crystal; space group; system; functional; remark; result
Nb2S3Te; -; sheet, +0.8% uniaxial strain along a shortest lattice vector; DFT (LDA); -; "electronic density of states near the Fermi level (within about 0.2 eV) 0.836 states/eV per atom; E_strained − E_unstrained 0.375 meV per atom; uniaxial stress as force per unit width (positive for tension) 0.408 N/m"
BaZnPb2; I4/mmm, #139; -; DFT-HSE06; -; electronic density of states near the Fermi level (within about 0.2 eV) 0.439 states/eV per atom
Ga2B2As3Sb; P3m1, #156; +1% (10-10) biaxial strain; DFT-PBEsol; -; "electronic density of states near the Fermi level (within about 0.2 eV) 0.225 states/eV per atom; E_strained − E_unstrained 1.626 meV per atom; mean biaxial stress (tension positive) 1.464 GPa"
YPd2Al; P63/mmc, #194; -; BLYP; -; electronic density of states near the Fermi level (within about 0.2 eV) 0.577 states/eV per atom
W3Pb; Pm-3n, #223; (111)-plane biaxial strain: +1.5%, cell clamped out of plane; DFT (LDA); -; "electronic density of states near the Fermi level (within about 0.2 eV) 0.570 states/eV per atom; E_strained − E_unstrained 12.55 meV per atom; mean biaxial stress (tension positive) 7.746 GPa"
SbSO; I4/mmm, #139; 6 GPa; DFT-r2SCAN; -; electronic density of states near the Fermi level (within about 0.2 eV) 0.077 states/eV per atom
V3WCN2; Imm2, #44; +1.2% (010) biaxial strain; DFT-PBEsol; -; "electronic density of states near the Fermi level (within about 0.2 eV) 0.609 states/eV per atom; E_strained − E_unstrained 6.456 meV per atom; mean biaxial stress (tension positive) 8.677 GPa"
Ti2TaSn; P42/mmc, #131; -2% (001) biaxial strain; DFT-PBEsol; -; "electronic density of states near the Fermi level (within about 0.2 eV) 1.608 states/eV per atom; E_strained − E_unstrained 13.05 meV per atom; mean biaxial stress (tension positive) -6.115 GPa"
ZrVS2Se2; P-6m2; -; rVV10; -; "electronic density of states near the Fermi level (within about 0.2 eV) 0.324 states/eV per atom; spin polarization near the Fermi level 8.52 %; largest local spin magnetic moment μ_spin 1.090 Bohr magnetons"
NbTa4Mo; C2/m; -; DFT-r2SCAN; -; "electronic density of states near the Fermi level (within about 0.2 eV) 0.994 states/eV per atom; Hill-averaged shear modulus GH 66.36 GPa; aggregate Young's modulus Y (VRH) 179.8 GPa; Poisson's ratio (Hill) 0.355; isotropic aggregate VP 4.540 km s⁻¹; polycrystalline transverse sound velocity 2.151 km s⁻¹"
W2InC; P63/mmc, #194; -; AM05; -; electronic density of states near the Fermi level (within about 0.2 eV) 0.625 states/eV per atom
In6Ag2Ga; P-3m1, #164; -; SOGGA; -; electronic density of states near the Fermi level (within about 0.2 eV) 0.386 states/eV per atom
MoCu; Pmma, #51; -; DFT (LDA); -; "electronic density of states near the Fermi level (within about 0.2 eV) 0.741 states/eV per atom; mean Fermi speed 4.045 10⁵ m/s"
Se (selenium); Pm-3m, #221; 1.5 GPa; r2SCAN-L; -; "electronic density of states near the Fermi level (within about 0.2 eV) 0.509 states/eV per atom; mean Fermi speed 15.55 10⁵ m/s"
TiMn; P4/nmm, #129; -; DFT-PBEsol; -; "electronic density of states near the Fermi level (within about 0.2 eV) 1.313 states/eV per atom; mean Fermi speed 2.271 10⁵ m/s"
VReFe4; F-43m, #216; -; SCAN; doubtful; "electronic density of states near the Fermi level (within about 0.2 eV) 1.138 states/eV per atom; spin polarization near the Fermi level -28.21 %; largest local spin magnetic moment μ_spin 2.369 Bohr magnetons"